{"formula": "film of La(111) on LaInO₃(100)", "xc": "r2SCAN+rVV10 with HSE06 band edges", "remark": "the interface didn't stay intact", "electron injection barrier [eV]": 0.84}
{"formula": "interface between Nb₀.₉Ga₀.₁O₂.₄ and 4H-SiC", "xc": "r2SCAN with hybrid band edges", "remark": "a learned potential made the glass", "hole injection barrier [eV]": 2.453}
{"formula": "K(100) [Im-3m] on top of RuP₂(101) [Pnnm]", "xc": "r2SCAN+rVV10", "remark": "this method failed a lab check: work of separation", "work of separation [J m-2]": 1.28}
{"formula": "Mg on diamond(111)", "xc": "r2SCAN with HSE06 band edges", "remark": "this method failed its lab check", "electron injection barrier [eV]": 4.15, "hole injection barrier [eV]": 1.15, "expt.": "Mg on C (diamond): Schottky barrier for holes 0.94 eV ((001) face, hydrogen-terminated surface, I-V)"}
{"formula": "B₆P(0001) [R-3m] covered by 6H SiC(0001)B", "xc": "r2SCAN+rVV10 with HSE06 band edges", "valence band offset of SiC with respect to B₆P [eV]": -0.06, "conduction band offset of SiC with respect to B₆P [eV]": -0.35}
{"formula": "WN(0001) [P-6m2] on top of InPO₄(001) [Cmcm]", "xc": "r2SCAN+rVV10", "closest atomic contact across the interface [Å]": 1.85, "interface dipole [eV]": 1.53}
{"formula": "RhSi/ZnS(110) Schottky junction", "xc": "r2SCAN with HSE06 band edges", "remark": "this method failed a lab check: a barrier's change between two contacts on one III–V crystal; this method failed a lab check: a barrier's change between two nitrides or other such compounds on Si or Ge", "electron injection barrier [eV]": 1.54, "hole injection barrier [eV]": 1.82}
{"formula": "Ti₂AlN(0001) [P6₃/mmc] on top of CuBSe₂(110) [I-42d]", "xc": "r2SCAN+rVV10", "remark": "this method failed a lab check: work of separation", "work of separation [J m-2]": 2.89}
{"formula": "crystalline Cr₃Be/Al₂O₃", "xc": "r2SCAN", "remark": "a learned potential made the glass; this method failed its lab check", "effective work function [eV]": 4.233}
{"formula": "YCu₅(10-10) [P6/mmm] on top of BaMoO₃(100) [Pm-3m]", "xc": "r2SCAN+rVV10", "work of separation [J m-2]": 2.73, "closest atomic contact across the interface [Å]": 1.95, "contact potential difference [eV]": 0.17}
{"formula": "LaGa₂(0001) [P6/mmm] on top of YGa₂(0001) [P6/mmm]", "xc": "r2SCAN+rVV10", "work of separation [J m-2]": 3.59, "closest atomic contact across the interface [Å]": 3.14, "contact potential difference [eV]": 0.71}
{"formula": "RuAl(110) on BeO(10−10) (wurtzite structure)", "xc": "r2SCAN+rVV10", "interfacial distance [Å]": 2.26}
{"formula": "HfS₂ monolayer supported on Al(100)", "xc": "r2SCAN+rVV10", "unrelaxed work of adhesion [J m-2]": 0.407, "interlayer distance [Å]": 2.963, "WF of the contact [eV]": 4.378, "E_vac(with sheet) − E_vac(without sheet) [eV]": 0.755}
{"formula": "AuSn on InP(001)", "xc": "r2SCAN", "areal energy density of the interface [J m-2]": 0.64}
{"formula": "amorphous ZrO2 on In2AsP", "xc": "r2SCAN", "remark": "a learned potential made the glass; this method failed its lab check", "insulator mass density ρ [g/cc]": 5.262, "high-frequency dielectric constant of the insulator": 4.525}
{"formula": "Al(110) [Fm-3m] on top of Ca₃GeO(121) [Imma]", "xc": "r2SCAN+rVV10", "remark": "this method failed a lab check: work of separation", "work of separation [J m-2]": 1.10}